Calculated properties

harmonic transition-state theory on r²SCAN+rVV10//rev-vdW-DF2 gives the surface reaction SiH3CH3(a) → CH3(a) + SiH3(a) on Si-terminated NbSi2(10-12) with Cl preadsorbed at 9.1 atoms nm⁻² (1.53 nm² surface supercell) (remark: the same calculation in rev-vdW-DF2 missed its lab check on clean surfaces' barriers; the layer has a lower arrangement that the search missed; the surface itself rearranges; the layer rearranges into a lower form than its reference; the search may have missed a lower arrangement of the layer; may include a further rebuilding of the surface; only an estimate, as no saddle converged) a log10 γ (reaction probability per gas-phase collision with the surface, no blocking by the layer, 300 °C) of -14.8.
HSE06-D3(BJ)//r²SCAN+rVV10 predicts that the reaction Ge* + 2 BCl3(g) → [2 B in Ge's place, with 2 Cl adsorbed]* + GeCl4(g) at a top Ge atom (originally bonded to 5 O) on clean (110) facet of rutile-structured GeO2 (surface unit cell of 1.43 nm²) (remark: not checked against measurements; sensitive to the slab's thickness) has a reaction energy of the conversion of -2.82 eV.
r2SCAN meta-GGA gives a Ga atom (bonded to 4 O; 2.43 Å from the defect) at interstitial H (charge -1; as a hydroxyl; nearest metals Ga at 2.4 Å, Ga at 2.5 Å, Ga at 2.8 Å, Ga at 3.0 Å and Ga at 3.2 Å) in amorphous GaZnO_x (Ga/Zn = 5/1) (remark: not checked against measurements; a learned potential made the glass; metals trap two of the electrons; includes a lasting rearrangement of the glass; without the cell's charged background, about 0.2 eV higher per unit of positive charge; with the core hole its sign may differ) an initial-state Ga 1s core-level shift (CLS) from the mean Ga binding energy in the defect-free film of -0.12 eV and a Ga 1s BE shift (initial state only, same atom, defective minus pristine) of -0.64 eV.
r2SCAN meta-GGA predicts that Re substituting for Sc (Re_Sc) in bixbyite Sc2O3 (substitutional site 8a, coordination number 6 with O ligands, mean bond length at the site 2.12 Å) has a Bader charge of the Re atom in charge state -2 of 1.00 e.
HSE06 hybrid DFT gives an adatom of F on free-standing monolayer SnSe (puckered) a favored charge state with the Fermi energy at the gap centre of -1 e, a maximum stable defect charge q_max of 1 e and a lowest stable charge state of -1 e.
HSE06 hybrid DFT predicts that Li on Ga's site next to interstitial H in beta-Ga2O3 (C2/m) (charge 0, spin 1/2, on the Ga site with 4 O at a mean 1.84 Å, about C1 symmetry) has a total spin-up minus spin-down population of the Ga atoms of -0.02 electrons, a total spin-up minus spin-down population of the H atoms of 0.00 electrons, a total spin-up minus spin-down population of the Li atoms of 0.00 electrons and a total spin-up minus spin-down population of the O atoms of 1.02 electrons.
r²SCAN+rVV10 gives the ligand transfer O* + PF5 → O-PF4* + F*, which hands F to a top Zn atom (originally bonded to 3 O) on wurtzite-type ZnO(10-10), clean surface (surface unit cell of 1.34 nm²) (remark: not checked against measurements) an intrinsic activation energy (relative to the adsorbed reactant) of 0.45 eV, an ETS − E_separated reactants of -1.57 eV and an activation barrier in the reverse direction of 0.35 eV.
B3LYP-D4/C-PCM gives TS2 for Ti–O bond cleavage in TiF3-OTi(OH)3 (TiO2 cluster model) by aqueous HF2⁻ (3 further explicit waters, etchant at 1 mol/L, a path on which the metal first binds the new group; at this point: Ti-F forms and H transfer) an imaginary frequency magnitude of 98 cm⁻¹.
r2SCAN meta-GGA gives Ge3N4 (P6_3/m) (β-Si3N4 structure, uniaxial tensile stress along [10-10]) (remark: past the peak, where the crystal may have given way) a true stress in tension at 23.1% strain of 41.2 GPa.
r²SCAN+rVV10 gives GeH4 adsorbed at the bare (0001) face of β-Si3N4 (molecular adsorption, coverage 0.67 nm⁻²) (remark: the surface is metastable, as it has a lower form; at best metastable, as a reacted form is lower in r2SCAN+rVV10) a net Bader charge of the adsorbate of 0.01 e and an adsorption-induced change in vacuum level, ΔE_vac of -0.51 eV.
PBEsol on HSE06 geometries gives Ti on Hf's site next to interstitial N in monoclinic HfO2 (P21/c) (charge +2, spin 1/2, about C1 symmetry, nucleus: Hf with 7 O at 2.03 to 2.43 Å, 3.23 Å from the atom with the most spin) (remark: the isotropic part lacks core polarization) a Hf-177 isotropic HFCC of 17.4 MHz and a dipolar ¹⁷⁷Hf hyperfine coupling constant T (A∥ = a_iso + 2T) of 1.64 MHz.
HSE06 ΔSCF on r²SCAN+rVV10 geometries gives a B atom (in C4H10BO2; bonded to 2 O, and to O of the surface) of the adsorbed product of the step O-H* + B(OEt)3 → O-B(OEt)2* + EtOH on α-cristobalite SiO2(101) with 4.9 single silanols per nm² (coverage 0.61 per nm²) (remark: its lab check passed, but had no case like this; the product may have lower forms) a BE(B 1s) relative to E_vac of the surface prior to adsorption (single-line experimental calibration) of 198.20 eV.
HSE06 on r²SCAN geometries predicts that an O atom (bonded to 2 Ga and 1 Zn at 1.82 to 1.95 Å) in amorphous GaZnO_x (Ga/Zn = 1/1) (pristine, quenched model 3) (remark: such values missed their lab check; a learned potential made the glass) has a NQCC C_Q for ¹⁷O of 4.17 MHz.
r²SCAN-D4/SMD//B3LYP-D4 gives the wet-etch step in which HF in water breaks the Si-Ge bond of the SiGe cluster model Si(OH)3-Ge(SiH3)3 (plus 3 explicit H2O, etchant conc. 1 M, proceeding associatively) (remark: this method missed its lab check; ωB97M-V's barriers for Ge and SiGe are far above those from measured etch rates) a ΔG‡ at 25 °C (maximum rise in G from the reactants or any prior minimum) of 51.1 kJ mol⁻¹ and a log10 of the reaction rate per bond in 1/s from the Eyring equation at 25 °C with 1 M etchant of 3.8.
r2SCAN meta-GGA predicts that a Ga atom (bonded to 4 O at 1.82 to 1.88 Å) (the lower in coupling of 2 such) in amorphous indium gallium zinc oxide with an atomic ratio of In:Ga:Zn = 1:4:1 (pristine, quenched model 5) (remark: such values missed their lab check; a learned potential made the glass) has a NQCC C_Q for Ga-71 of -8.6 MHz and a η (EFG) of 0.51.
r2SCAN meta-GGA predicts that an O atom (neighbours Ga at 1.89 Å (which has 5 O), Zn at 1.90 Å (4 O), Zn at 1.94 Å (4 O); 3.25 Å from the defect) at an O vacancy holding two H (charge 0; as two H on metals; the missing O was bonded to 1 Ga and 3 Zn; nearest metals Zn at 1.6 Å, Ga at 2.0 Å, Zn at 2.2 Å, Zn at 2.3 Å and Ga at 3.3 Å) in amorphous GaZnO_x (Ga/Zn = 1/5) (remark: such values missed their lab check; a learned potential made the glass) has a NQCC C_Q for ¹⁷O of 4.07 MHz and a η (EFG) of 0.35.
r2SCAN meta-GGA predicts that an O atom (bonded to 1 In and 3 Zn; 2.99 Å from the defect) at an O vacancy (charge 0; the missing O was bonded to 2 In and 1 Zn; nearest metals In at 1.6 Å, Zn at 1.6 Å, In at 2.1 Å, Zn at 2.9 Å and Zn at 3.2 Å) in amorphous InZnO_x (In/Zn = 1/2) (remark: such values missed their lab check; a learned potential made the glass; the sign means little, as η is near 1) has a NQCC C_Q for ¹⁷O of -1.25 MHz and a η (EFG) of 0.90.
r²SCAN+rVV10 + transition-state theory with a kT/h prefactor predicts that a near-interface N dangling bond back-bonded to three Ga atoms in Al<sub>2</sub>O<sub>3</sub>/GaN(0001) (1.0 Å into the GaN from interface 2, the N face, (000-1), of GaN against Al2O3, total charge 0, reaction: N-H + H′2 → N-H′ + HH′) (remark: one path at one site in one model; not checked against measurements) has a base-10 logarithm of the zero-point-corrected forward rate in s⁻¹ at 125 °C of -24.5, a base-10 logarithm of the zero-point-corrected forward rate in s⁻¹ at 400 °C of -9.0, a log10 kr (s⁻¹, ZPE-corrected, T = 125 °C) of -24.5 and a log10 kr (s⁻¹, ZPE-corrected, T = 400 °C) of -9.0.
RPBE predicts that an ordered substitutional alloy with Rh occupying 1/16 of the Mo sites in Mo (Im-3m) (neutral Mo15Rh supercell, space group Pm-3m, uniaxial tension along [100], transverse stresses relaxed) has a true stress in tension at 12.5% strain of 21.1 GPa and a true stress in tension at 15% strain of 19.4 GPa.
r²SCAN+rVV10//rev-vdW-DF2 gives Ir(CH2CHCH2)3* → Ir(CH2CHCH2)2* + CH2CHCH2* on CO/Ir(211) (CO precoverage = 7.7 nm⁻²) (1.82 nm² surface supercell) (remark: the same calculation in rev-vdW-DF2 missed its lab check on clean surfaces' barriers) an Ea from the adsorbed reactant of 0.31 eV and a transition-state energy relative to that on the clean surface, both referenced to the gas phase of 3.28 eV.
r2SCAN meta-GGA predicts that ZnSe (F-43m) with a substitutional arsenic concentration of 1.4×10²¹ cm⁻³ (6.25% of the selenium sublattice) (neutral dopants on a regular lattice, r2SCAN cell of the dopant-free crystal, SOC off) (remark: not checked against measurements) has a distance of EF below the VB edge (undoped host, equal number of holes, jellium countercharge) of 0.223 eV.
r²SCAN on r²SCAN+rVV10 geometries predicts that a C atom (bonded to 2 H, N and C; one of 4 alike) of intact adsorbed Hf(NEtMe)4 on pristine aluminum (111) substrate (coverage = 0.69/nm2) has a ground-state QTAIM charge of C of 0.33 e, a Bader charge of C with the core hole (hole charge included) of -0.76 e, a gain in QTAIM electron population of the adsorbate due to the core hole (exaggerates the charge transfer) of 0.48 and a highest minus lowest initial-state C 1s core-level shift (CLS) among like atoms of 0.38 eV.
r2SCAN meta-GGA gives antipolar orthorhombic (Pbca) ZrO2 doped with 6.25 cat.% Ba, charge-compensated by oxygen vacancies on 3.12% of the O sites (polar-phase (111) in-plane lattice, ε∥ = +2%, this phase in its lowest-energy epitaxial orientation, single quasirandom Zr30Ba2O62 supercell) (remark: not checked against measurements) a shortest lattice parameter of the pseudocubic cell of 5.092 Å, a pseudocubic lattice parameter bpc, with apc ≤ bpc ≤ cpc of 5.208 Å and a longest pseudocubic axis of 5.364 Å.
r2SCAN meta-GGA gives Ag diffusion along the coincidence interface of Cu(111) with Ti(0001) (matched at 4:3 surface cells, rotated by 30°, Ti strained by -0.6% and -0.6%) (remark: this method missed its lab check; an idealized interface; may depend on the cell's width) an Em of the Ag interstitial/interstitialcy along [-101] of 0.99 eV and an Em of the Ag interstitial/interstitialcy along [1-21] of 0.99 eV.